DFT results

monoclinic titanium niobate (TiNb2O7) (#8), holes / HSE06 + SOC (remark: The holes are so heavy that they may hop rather than move in bands, which the calculation assumes) / Seebeck coefficient at 900 K and a carrier concentration of 1e+18 cm⁻³ 818 μV K⁻¹ / Seebeck coefficient at 900 K and a carrier concentration of 1e+19 cm⁻³ 619 μV K⁻¹ / Seebeck coefficient at 900 K and a carrier concentration of 1e+20 cm⁻³ 420 μV K⁻¹ / Seebeck coefficient at 900 K and a carrier concentration of 1e+21 cm⁻³ 216 μV K⁻¹